Computed values

trigonal Zn8RuSc3 (P3m1)
functional: r2SCAN
V_zz(Ru): 1.32 ×10²¹ V/m²
asymmetry parameter of the electric field gradient at Ru: 0.00
Ru quadrupolar coupling constant C_Q (absolute value): 14.7 MHz
max. NQR freq. (Ru): 4.40 MHz

tetragonal GaZn2CoCa (P4/mmm)
functional: r2SCAN
V_zz(Ca): -0.13 ×10²¹ V/m²
asymmetry parameter of the electric field gradient at Ca: 0.00
Ca quadrupolar coupling constant C_Q (absolute value): 0.128 MHz
max. NQR freq. (Ca): 0.027 MHz
V_zz(Co): 0.37 ×10²¹ V/m²
asymmetry parameter of the electric field gradient at Co: 0.00